First-principles data

* aqueous half-reaction [WO(OH)4(H2O)]⁻ + H⁺ + e⁻ ⇌ [W(OH)5(H2O)]⁻: PBE0-D3(BJ)/SMD//B3LYP-D4 with no outer waters (remark: the same calculation in ωB97M-V/SMD missed its lab check; the method's mean absolute error on like measurements is 0.38 V) standard electrode potential vs SHE -1.31 V
* HfO2:Ti (Pca2₁, Ti on 6.25% of cation sites), single-domain (111) epitaxial film at -2% in-plane biaxial strain, single Hf30Ti2O64 SQS, 1 ∥ long axis, 3 ∥ polarization defined relative to the fluorite phase: PBEsol (remark: not checked against measurements) piezoelectric constant e33 -1.66 C/m², piezoelectric constant e31 -1.36 C/m², piezoelectric constant e32 -1.59 C/m², piezoelectric constant e15 -0.20 C/m², piezoelectric constant e24 0.79 C/m²
* polar Pca2₁ phase of ZrO2 with 6.25 cat.% In and compensating vacancies on 1.56% of O sites, stress-free, one Zr30In2O63 SQS, monodomain, 1 = long axis, 3 = polarization direction with fluorite as the nonpolar reference: r2SCAN+rVV10 (remark: not checked against measurements) elastic constant C11 360 GPa, elastic constant C22 379 GPa, elastic constant C33 378 GPa, elastic constant C23 129 GPa, elastic constant C13 113 GPa, elastic constant C12 145 GPa
* oxygen impurity at the (10-12)[1-210] symmetric tilt boundary in hexagonal close-packed ruthenium, 1 solute atom per 0.69 nm²: RPBE (remark: only its sign in r2SCAN was checked against measurements) Rice-Wang ΔW_sep per solute, most favorable free-surface site on either side of the fracture (< 0 embrittling) -3.36 eV
* pair of neutral Tl atoms in vacuum, spin treatment: unrestricted, state: lowest found: scalar-relativistic r2SCAN (remark: spin-contaminated, so the true ground state's may differ) difference between the numbers of majority- and minority-spin electrons at 0.6 Å 2
* silica [P3_121], α-quartz type, under purely uniaxial tensile stress along [10-1-1]: r2SCAN (remark: the indices depend on the axes' setting, which may be turned 180° about c from the usual one) length of the most stretched Si–O bond at 0% tensile strain 1.613 Å, length of the most stretched Si–O bond at 1% tensile strain 1.615 Å, length of the most stretched Si–O bond at 2.5% tensile strain 1.618 Å, length of the most stretched Si–O bond at 3.8% tensile strain 1.621 Å, length of the most stretched Si–O bond at 4.4% tensile strain 1.622 Å, length of the most stretched Si–O bond at 4.7% tensile strain 1.622 Å
* gas-phase ion-pair formation e⁻ + AlH2(OiPr) → AlH2⁻ + OiPr⁺ (rearranged) + e⁻: ωB97M-V//ωB97X-D3(BJ) (remark: not checked against measurements) 0 K thermochemical limit for the reaction 9.49 eV
* gaseous Mo(NtBu)(OH)⁺, triplet, cation of: (tert-butylimido)(hydroxo)molybdenum: PBE0-D3(BJ)//ωB97X-D3(BJ) (remark: the singlet is spin-contaminated, so the true gap is probably about twice this) electronic energy of the singlet state with respect to the triplet state 0.35 eV
* dissociative electron attachment to gas-phase MoClBr4 yielding MoClBr3⁻ + Br: B2GP-PLYP-D3(BJ)//ωB97X-D3(BJ) (remark: not checked against measurements) 0 K thermochemical limit for the reaction -1.14 eV
* gas-phase reaction C6H5NH2 + SiF(OSiH3)3 → HF + Si(OSiH3)3(NHC6H5), second reactant: a molecular model of a fluoride; surface modeled: silica: ωB97M-V//ωB97X-D3(BJ) (remark: not checked against measurements) enthalpy change of the reaction at 298 K 72.9 kJ/mol, ΔG_rxn (100 °C, 1 bar) 88.1 kJ/mol, ΔG_rxn (200 °C, 1 bar) 92.6 kJ/mol, ΔG_rxn (300 °C, 1 bar) 97.1 kJ/mol, ΔG_rxn (400 °C, 1 bar) 101.6 kJ/mol
* a Si dangling bond (backed by two N and one O) near the interface of Si4O5N2 on Si(001), 4.1 Å into the amorphous Si4O5N2 from interface 1, total charge 0, reaction: Si-F + H2O → Si-OH + HF: r2SCAN+rVV10 + transition-state theory with a kT/h prefactor (remark: one path at one site in one model; an end point may not be fully relaxed; not checked against measurements) log₁₀ of the forward reaction rate (s⁻¹) including zero-point energy at 125 °C -7.2, log₁₀ of the forward reaction rate (s⁻¹) including zero-point energy at 400 °C 1.3
* short-circuited Ru(0001)/Hf0.5Zr0.5O2(111)/Ru(0001) capacitor with a polar Pca2_1 film, hcp ruthenium strained onto a cation-ordered film of 6 cation planes, sharp-interface monodomain model, P relative to the cubic CaF₂-type structure, 1/2 oxygen atom inserted per terminal cation at the upper interface, polarized from bottom to top: r2SCAN+rVV10 (remark: the same calculation in HSE06 missed its lab check) electron barrier height for polarization directed away from the interface 1.90 eV, Schottky barrier for electrons ΦBn (P toward the contact) 2.44 eV, hole Schottky barrier height with polarization pointing away from the interface 2.70 eV, hole Schottky barrier height with polarization pointing toward the interface 2.16 eV
* transition state of the gas-phase silylation Rh(EtCp)(chd) + SiH4 → Rh(SiH3)(chd) + EtCpH, singlet path, step 2 of 2; EtCpH: 1-ethylcyclopentadiene, chd: 1,3-cyclohexadiene: ωB97X-D3(BJ) scissile Rh–C bond distance 2.18 Å, MBO(Rh–C) for the bond broken during the reaction 1.60, scissile H–Si bond distance 2.83 Å, MBO(H–Si) for the bond broken during the reaction 0.03, d(Rh–Si) for the bond formed by the reaction 2.28 Å, rhodium-silicon bond order from Mayer analysis for the bond that the reaction forms 0.95
* gas-phase dissociation Ge(OH)(acac) → Ge(acac) + OH, acac: acetylacetonato: ωB97M-V//ωB97X-D3(BJ) (remark: not checked against measurements) bond dissociation energy D_0 4.45 eV
* elementary step AlH3(N(CH3)3)* → AlH2(N(CH3)3)* + H* over the W(110) slab: optB88-vdW//rev-vdW-DF2 (remark: this method puts whole depositions too far uphill) reaction energy relative to isolated adsorbed species, without coadsorbate interactions -0.09 eV
* Si(110), each top Si atom capped by one H, after adsorption of 2.4 HF nm⁻², lateral cell area of 1.25 nm²: r2SCAN+rVV10 (remark: a rebuilt layer, which a real surface needn't reach; this method missed its lab check on level shifts) highest occupied energy level in the top half of the slab with respect to vacuum -5.33 eV, conduction band minimum of the slab's upper half relative to vacuum -4.02 eV
* non-crystalline InGaZnO4, Zn atom (bonded to 5 O at 1.96 to 2.30 Å), non-defective cell, melt-quench realization 3: HSE06 on r2SCAN geometries (remark: such values missed their lab check; a learned potential made the glass) ⁶⁷Zn NQCC (C_Q) 26.4 MHz
* SiO2 layer on the (001) surface of silicon, O atom (bonded to 2 Si at 1.61 to 1.62 Å with an angle of 131°; 3.4 Å from the defect's centre; 1.4 Å into the amorphous SiO2 from the interface) at a Si dangling bond (backed by three Si, a model of the Pb1 centre) (charge 0; spin moment 1 μB; 0.7 Å into the Si from the interface) in a stack: r2SCAN ΔSCF on HSE06 geometries (remark: atoms' shifts narrowly missed their lab check; one small model of the interface; the mean of any spin-split line) O 1s CLS vs. mean BE inside defect-free a-SiO2 -0.75 eV
* a-Ga-Zn-O (cation ratio Ga:Zn = 5:1), Zn atom (bonded to 5 O; 2.39 Å from the defect) at interstitial H (charge -1; as a hydroxyl; nearest metals Zn at 2.4 Å, Ga at 2.4 Å, Ga at 2.9 Å, Ga at 3.1 Å and Ga at 3.6 Å): HSE06 on r2SCAN geometries (remark: such values missed their lab check; a learned potential made the glass; metals trap two of the electrons, and in HSE06 such forms are almost never as stable as charge +1; includes a lasting rearrangement of the glass) ⁶⁷Zn NQCC (C_Q) 9.3 MHz
* β-gallium oxide, calcium at the gallium position (CaGa), octahedral Ga site, -1 charge state: PBEsol on-site IFC of Ca (softest axis) 10.0 eV/Å², intermediate principal on-site spring constant k_mid of calcium 15.2 eV/Å², maximum principal value of the onsite force-constant tensor Φii of the calcium atom 16.4 eV/Å²
* the reaction CHNH2* → CHNH* + H* on Si-terminated hexagonal MoSi2(10-11): rev-vdW-DF2 (remark: not checked against measurements) reaction energy relative to isolated adsorbed species, without coadsorbate interactions -0.64 eV
* Σ19 (331)[1-10] symmetric tilt grain boundary in fluorite NiSi2: r2SCAN d_min(Ni-Ni) 2.89 Å, nearest-neighbor Ni-Si distance (shortest) 2.27 Å, d_min(Si-Si) 2.31 Å
* A-type lanthanum oxide, vacancy on the lanthanum sublattice complexed with indium at the lanthanum position (VLa–InLa), at the global minimum of its migration energy profile: r2SCAN (remark: a rival form or path lies close; not checked against measurements) lowest eigenvalue of the elastic dipole tensor in charge state -3, with the Fermi level at the VBM (positive for lattice expansion) 0.7 eV, P2 (principal elastic dipole components ordered P1 ≤ P2 ≤ P3, positive = expansive), q = -3, EF = E_VBM 4.3 eV, largest principal value of the elastic dipole tensor in charge state -3 with the Fermi level at the VBM (positive for lattice expansion) 5.9 eV
* tantalum disilicide [P6_222], Ru_Ta at the (0001) stacking fault, rigid-body shift (1/6)[2-1-10]: r2SCAN (remark: not checked against measurements) segregation energy at the site closest to the fault plane (negative = bound) 0.251 eV, segregation energy at the lowest-energy site near the fault (negative = bound) -0.222 eV, change in fault energy per 1% of sites, estimated for a dilute random solid solution -2.0 mJ/m²
* near-interfacial V_O in an amorphous HfO2/InGa3Zn2O8 bilayer, both layers amorphous, 0.9 Å into the amorphous HfO2 from interface 2, total charge +1, reaction: H in the O vacancy → the vacancy + H on a nearby anion: HSE06 (remark: one path at one site in one model; the products have a lower arrangement; not checked against measurements) backward barrier 0.11 eV, reaction energy (negative = exothermic) 1.51 eV
* Ca replacing Al at the 180° (10-10) DW in wurtzite-phase AlN, zigzag IDB*, defect charge -1 e, 1 defect/185 Å² of domain wall, wall constrained to stay flat while moving: r2SCAN on r2SCAN+rVV10 geometries (remark: not checked against measurements) intrinsic domain-wall motion barrier (no defect) for the same wall area 6.017 eV
* O⁺ elimination from AlOI⁺ in vacuum to yield AlI: ωB97M-V//ωB97X-D3(BJ) (remark: not checked against measurements) dissociation energy (T = 0 K) 8.59 eV
* gas-phase reaction InH2(OiPr) → InH2 + OiPr: a collision-limit estimate on r2SCAN-D4//PBE0-D3(BJ) (remark: not checked against measurements) upper-limit estimate of log10(k∞ / s⁻¹) at T = 200 °C -16.4, upper-limit estimate of log10(k∞ / s⁻¹) at T = 300 °C -10.4, upper-limit estimate of log10(k∞ / s⁻¹) at T = 400 °C -6.1
* reaction MoCp2Cl2* + AlH3* → MoCp2Cl* + AlH3Cl* on Mo(110): RPBE//rev-vdW-DF2 (remark: this method puts whole depositions too far uphill; a bond is so stretched that an adsorbate may be little more than its pieces) reaction energy relative to isolated adsorbed species, without coadsorbate interactions -2.31 eV
* gaseous HfCl(OMe)3, name: chlorotrimethoxohafnium: ωB97M-V without VV10//ωB97X-D3(BJ) magnitude of the dipole moment 3.49 D
* cassiterite (tin dioxide), aluminum at the tin position (AlSn), charge 0, spin 1/2, about C2v symmetry, nucleus: Sn with 6 O at 2.06 to 2.09 Å, 4.86 Å from the atom with the most spin, mean of 4 alike: HSE06 (remark: the isotropic part lacks core polarization) a_iso(¹¹⁹Sn) 11.4 MHz, axial component b of the tin-119 hyperfine tensor (A∥ = A_iso + 2b) -0.59 MHz
* inward diffusion of B at the Ru/Si-terminated CsCl-type RuSi(110) surface, 1.4 B/nm², most stable surface site → most stable subsurface site within the top 2.15 Å: rev-vdW-DF2 (remark: not checked against measurements) overall energy barrier without zero-point correction 0.18 eV, zero-point energy (ZPE) contribution to the activation barrier -0.03 eV, prefactor of the rate constant at 300 °C 7e+12 s⁻¹